DFT results

harmonic transition-state theory on optB88-vdW//rev-vdW-DF2 run on the reaction Ir(MeCp)(cod)* → Ir(cyclo[CCH2CH2CHCHCH2CH2CH])(MeCp)* + H* on Ir(111) precovered with 5.6 CO per nm², 1.61 nm² cell, cod: 1,5-cyclooctadiene (remark: the same calculation in rev-vdW-DF2 missed its lab check on clean surfaces' barriers; may be too fast, as any rise to the separated fragments isn't counted) finished: log10 of the forward rate constant in s⁻¹ (200 °C) = 7.2, log10 of the forward rate constant in s⁻¹ (300 °C) = 8.3, log10 of the forward rate constant in s⁻¹ (400 °C) = 9.0
harmonic transition-state theory on rev-vdW-DF2 run on decomposition of surface-bound HCOOH to surface-bound COOH and H on Ru(101̄5) with 5.9 coadsorbed C₂H₅ per nm², simulation cell of 1.35 nm² in the surface plane (remark: this method missed its lab check on clean surfaces' barriers; the layer rearranges into a higher form than its reference, and a lower one may exist; the layer has a lower arrangement that the search missed; the search may have missed a lower arrangement of the layer) finished: log10 of the forward rate constant in s⁻¹ (200 °C) = 5.9, log10 of the forward rate constant in s⁻¹ (300 °C) = 7.0, log10 of the forward rate constant in s⁻¹ (400 °C) = 7.9
harmonic transition-state theory on optB88-vdW//rev-vdW-DF2 run on reaction Rh(C2H4)2(acac)* → Rh(C2H4)2* + acac* on Rh(111) precovered with 7.6 CO per nm², 1.57 nm² cell, acac: acetylacetonate (remark: the same calculation in rev-vdW-DF2 missed its lab check on clean surfaces' barriers; the barrier may be far too high, as the path may not begin at the reactant's lowest pose; DFT didn't follow the whole path; may be too fast, as any rise to the separated fragments isn't counted) finished: log10 of the forward rate constant in s⁻¹ (200 °C) = 2.9, log10 of the forward rate constant in s⁻¹ (300 °C) = 4.9, log10 of the forward rate constant in s⁻¹ (400 °C) = 6.3, log10 of the reaction probability per collision from the gas (300 °C, if the layer doesn't block it) = -0.4